First-principles data

rev-vdW-DF2 predicts that an ordered monolayer of the thiol C11H22S (R-SH → RS* + ½ H2, R = undec-10-enyl) on clean nickel (111) surface (3.85 molecules per nm², 1 per cell) (remark: not checked against measurements; uncertain by about 0.2 μB) has a change in spin moment of the ferromagnetic slab upon adsorption of -0.3 μB per molecule.